{"formula": "SnGeCO6", "sg": "#149", "xc": "DFT-r2SCAN", "hole effective mass m_h* harmonically averaged over directions [m0]": 2.466}
{"formula": "Hg7Se6Te", "sg": "#160", "case": "at 1 GPa", "xc": "SevenNet-0+D3(BJ) (machine-learned potential)", "remark": "without LO-TO splitting", "highest phonon wavenumber at q = 0 (without LO–TO splitting) [1/cm]": 177}
{"formula": "InYO2", "sg": "#194", "xc": "DFT (LDA)", "formation enthalpy [eV/atom]": -1.9}
{"formula": "AuSn2", "sg": "#166", "xc": "HISS", "remark": "doubtful", "average DOS within approximately ±0.2 eV of the Fermi level [states/eV per atom]": 0.459, "average electron speed at the Fermi level [10⁵ m/s]": 10.90}
{"formula": "MoPt2Ag", "sg": "P4/mmm", "xc": "DFT-HSE06", "lowest zone-center optical phonon frequency (negative if imaginary) [1/cm]": 89.43}
{"formula": "SrPtGa", "sg": "#187", "xc": "DFT-r2SCAN", "basal-plane resistivity scaling figure of merit (ρ_0λ) [10⁻¹⁶ Ω m²]": 10.62, "ρ_0λ along c [10⁻¹⁶ Ω m²]": 19.19}
{"formula": "molybdenum monocarbide (MoC)", "sg": "#63", "xc": "DFT-HSE06", "remark": "without LO-TO splitting", "highest phonon wavenumber at q = 0 (without LO–TO splitting) [1/cm]": 564}
{"formula": "MgTlBiCl6", "sg": "#149", "case": "under biaxial strain of -1.2% in the (11-20) plane", "xc": "PET-OMat-S (machine-learned potential)", "volume [Å³ per atom]": 32}